At the RPBE ΔSCF on r²SCAN+rVV10 geometries level, a surface Mo atom (bonded to O and 10 Mo, and to O and C of the adsorbate; 1.1 Å below the adsorbate-free surface's top heavy atom) beside reacted tricarbonyl(2,3-dimethylbutadiene)ruthenium (split into C8H10O2Ru (on Mo and O) and CO (on Mo)) on Mo(110) slab with a p(2×1) array of O adatoms in threefold-coordinated hollows (½ monolayer) (adsorption density 0.89 nm⁻²) (remark: its lab check passed, but had no case like this; other products may be lower) shows a BE(Mo 3d5/2) relative to the Fermi edge with single-line experimental calibration of 228.19 eV and a Mo 3d5/2 BE shift from the substrate signal of 0.29 eV.